We ran DFT-HSE06 on the (100) surface of Cs2CdAsH (space group P21/m) (14.5 Å film) and found that its calculated direct gap E_g,dir is 1.693 eV.
We ran DFT (LDA) on Pd_i (q = 0) in RhPd3Ge4 (space group Pm) (32-atom supercell) and found that its density of states within about 0.4 eV of the Fermi energy is 0.282 states/eV per atom.